Calculated properties

- Nb$_{5}$Cr in Cmmm: r²SCAN volume 17.0 Å3/atom
- Ca$_{2}$AuMg in P4/mmm: optPBE-vdW DOS near E$_{F}$ (about ±0.2 eV) 0.833 states/eV per atom, avg. Fermi velocity v$_{F}$ 4.696 10⁵ m/s
- ordered In$_{0.2}$Sc$_{0.2}$Al$_{0.6}$N in R3m: r²SCAN calculated E$_{g}$^dir 1.970 eV
- PtNiSi in F$\bar{4}$3m: r²SCAN elastic constant C$_{44}$ 63.40 GPa, ν$_{H}$ 0.390, longitudinal wave velocity of the polycrystalline aggregate 4.928 km/s, polycrystalline transverse sound velocity 2.095 km/s, Debye temperature Θ$_{D}$ from the average sound velocity 293.5 K
- Rh$_{2}$Ga$_{2}$Ge in P$\bar{3}$m1: GGA-PBEsol DOS near E$_{F}$ (about ±0.2 eV) 0.523 states/eV per atom, arithmetic mean of the Voigt and Reuss shear moduli 48.09 GPa, E$_{VRH}$ 131.0 GPa, elastic constant C$_{11}$ 217.0 GPa, elastic constant C$_{12}$ 118.9 GPa, elastic constant C$_{13}$ 130.5 GPa
- SnCoGe in F$\bar{4}$3m: r²SCAN volume 17.0 Å3/atom
- ordered In$_{0.5}$Al$_{0.5}$P$_{0.75}$Sb$_{0.25}$ in Pmm2: GFN1-xTB (tight binding) lowest optical-branch frequency at the BZ center (negative for an imaginary mode) -47.78 1/cm
- Lu2TiCo3 in P2/m: PBEsol+DMFT long-time d-shell moment in the paramagnet (maximum over sites) 0.328 μ_B, largest instantaneous d-shell magnetic moment 1.599 μ_B, QP mass enhancement 1.539
- titanium orthosilicate (TiSiO$_{4}$) in I$\bar{4}$: GGA-PBEsol (remark: without LO-TO splitting) highest phonon wavenumber at q = 0 (without LO–TO splitting) 1071 1/cm
- ordered Cs$_{2.5}$Rb$_{0.5}$AuBr$_{2}$ in C2: HISS+SOC (remark: doubtful: it includes the strain energy of another functional's geometry) formation energy referenced to the Immm phases of Rb$_{3}$AuBr$_{2}$ and Cs$_{3}$AuBr$_{2}$ 1.855 meV per atom
- TlPbGaF6 in P3: WC calculated E$_{gap}$ 4.33 eV
- MgAgF$_{4}$ in I4/mcm: PET-MAD-S 1.6 (machine-learned potential) ΔH$_{f}$ -2.45 eV per atom
- PdAl in R$\bar{3}$m: PET-OMAD-S (machine-learned potential) volume 14.1 Å3/atom
- Sc$_{4}$PtAg$_{3}$ in P4/mmm: GGA-PBEsol elastic constant C$_{33}$ 124.5 GPa, elastic constant C$_{44}$ 48.34 GPa, ν$_{H}$ 0.355, longitudinal wave velocity of the polycrystalline aggregate 4.369 km/s, polycrystalline transverse sound velocity 2.070 km/s, Debye temperature Θ$_{D}$ from the average sound velocity 260.7 K
- In2O3 in C2/m, -1.5% uniaxial strain along [100]: HSE maximum distance from In to its first-shell neighbors 2.455 Å, average strain perpendicular to the loading direction 0.621 %
- BaPt3Ag2 in P6/mmm: MACE-MPA-0 (machine-learned potential) incompressibility 102 GPa
- Pt$_{3}$P$_{2}$ in P$\bar{4}$m2, on the lattice of Rh3P2: HSE calculated E$_{gap}$ 0.00 eV
- MgSc$_{2}$GeN$_{4}$ in I$\bar{4}$2m, on the lattice of MgSc2SiN4: GGA-PBEsol (remark: without LO-TO splitting) highest phonon wavenumber at q = 0 (without LO–TO splitting) 720 1/cm
- ZrNbAlC in P$\bar{6}$m2: HSE (remark: doubtful: it includes the strain energy of another functional's geometry) ΔH$_{f}$ -0.73 eV per atom
- ordered Mg$_{0.5}$Zn$_{0.5}$Se in Pmma: PET-MAD-S 1.6 (machine-learned potential) lowest optical-branch frequency at the BZ center (negative for an imaginary mode) 35.72 1/cm, Tr(κ$_{L}$)/3 at room temperature 3.683 W/m·K, directionally averaged lattice thermal conductivity at room temperature without isotope scattering 3.766 W/m·K
- In$_{4}$NPSbAs in I$\bar{4}$: HSE calculated E$_{gap}$ 0.26 eV
- Na$_{2}$MnSnCl$_{6}$ in R3: r²SCAN harmonic mean of the directional hole effective masses 0.876 m₀, max. atomic spin moment m$_{s}$ 4.555 μ_B
- MoNi2Si3 in R3m: DFT-LDA DOS near E$_{F}$ (about ±0.4 eV) 0.462 states/eV per atom
- Mo2CSi in Pmm2: HSE calculated E$_{gap}$ 0.00 eV